Calculated properties

When hexagonal MgFe$_2$(10$\bar{1}$0) [#194] (12.4 Å slab) is calculated with PET-OMat-S (machine-learned potential), the E$_{surf}$ is 1.46 J m⁻².
We ran SOGGA on the (110) surface of Zr5C2N3 [I4/mmm] (9.2 Å film) (remark: doubtful: it includes the strain energy of another functional's geometry) and found that its E$_{surf}$ is 1.70 J m⁻².